c-indium sesquioxide, substitutional sulfur on the oxygen site, charge-neutral / r²SCAN / on-site force constant of S along the softest direction: 9.0 eV/Å² / S self-force constant in the principal direction of intermediate stiffness: 10.9 eV/Å² / on-site IFC of S (stiffest axis): 23.0 eV/Å²